{"formula": "YCu3S3", "sg": "P-31m", "xc": "DFT-HSE06", "electronic dielectric constant": 7.49, "refractive index (RI)": 2.74, "birefringence": 0.142, "below-bandgap Fresnel reflectance": 0.216, "electronic polarizability volume [Å³ per formula unit]": 19.9}
{"formula": "Co2GeF8", "sg": "P-1, #2", "xc": "r2SCAN+U and HSE06", "electronic dielectric constant": 2.30, "ionic dielectric constant": 3.99, "refractive index (RI)": 1.52, "birefringence": 0.019, "below-bandgap Fresnel reflectance": 0.042, "electronic polarizability volume [Å³ per formula unit]": 9.16}
{"formula": "KAu(SO4)2", "sg": "C2/c, #15", "xc": "DFT-r2SCAN", "electronic dielectric constant": 3.19, "ionic dielectric constant": 2.77, "refractive index (RI)": 1.79, "birefringence": 0.502, "below-bandgap Fresnel reflectance": 0.080, "electronic polarizability volume [Å³ per formula unit]": 17.0}
{"formula": "SrMn2(P2O7)2", "sg": "P-1, #2", "xc": "DFT-HSE06", "electronic dielectric constant": 2.99, "refractive index (RI)": 1.73, "birefringence": 0.112, "below-bandgap Fresnel reflectance": 0.071, "electronic polarizability volume [Å³ per formula unit]": 24.5}
{"formula": "huntite-type erbium aluminum borate", "xc": "DFT-HSE06", "electronic dielectric constant": 3.01, "refractive index (RI)": 1.73, "birefringence": 0.072, "below-bandgap Fresnel reflectance": 0.072, "electronic polarizability volume [Å³ per formula unit]": 17.1}
{"formula": "demicheleite-(Br) (bismuth sulfobromide)", "sg": "Pnma, #62", "xc": "r2SCAN and r2SCAN+rVV10", "electronic dielectric constant": 7.50, "ionic dielectric constant": 27.9, "refractive index (RI)": 2.74, "birefringence": 0.476, "below-bandgap Fresnel reflectance": 0.216, "electronic polarizability volume [Å³ per formula unit]": 13.4}
{"formula": "Au3F8", "sg": "P2_1/c, #14", "xc": "DFT-HSE06", "electronic dielectric constant": 3.12, "refractive index (RI)": 1.77, "birefringence": 0.333, "below-bandgap Fresnel reflectance": 0.077, "electronic polarizability volume [Å³ per formula unit]": 15.2}
{"formula": "CdC7H2O6·3H2O", "sg": "P1", "xc": "DFT-r2SCAN", "electronic dielectric constant": 2.81, "ionic dielectric constant": 2.42, "refractive index (RI)": 1.68, "birefringence": 0.318, "below-bandgap Fresnel reflectance": 0.064, "electronic polarizability volume [Å³ per formula unit]": 21.5}
{"formula": "CsFeS2", "sg": "Immm, #71", "xc": "DFT-HSE06", "electronic dielectric constant": 4.43, "refractive index (RI)": 2.10, "birefringence": 0.497, "below-bandgap Fresnel reflectance": 0.127, "electronic polarizability volume [Å³ per formula unit]": 14.4}
{"formula": "NiSbF5", "sg": "P-1, #2", "xc": "r2SCAN+U and HSE06", "electronic dielectric constant": 2.59, "ionic dielectric constant": 8.62, "refractive index (RI)": 1.61, "birefringence": 0.142, "below-bandgap Fresnel reflectance": 0.055, "electronic polarizability volume [Å³ per formula unit]": 8.10}
{"formula": "Ba2AuP", "sg": "R3m, #160", "xc": "r2SCAN and r2SCAN+rVV10", "electronic dielectric constant": 9.25, "ionic dielectric constant": 5.79, "refractive index (RI)": 3.04, "birefringence": 0.253, "below-bandgap Fresnel reflectance": 0.255, "electronic polarizability volume [Å³ per formula unit]": 25.1}
{"formula": "π-erbium orthoborate", "xc": "DFT-HSE06", "electronic dielectric constant": 3.21, "refractive index (RI)": 1.79, "birefringence": 0.017, "below-bandgap Fresnel reflectance": 0.080, "electronic polarizability volume [Å³ per formula unit]": 5.36, "measured": "ErBO3 (phase not stated): refractive index = 1.816 (at 589 nm, middle principal value)"}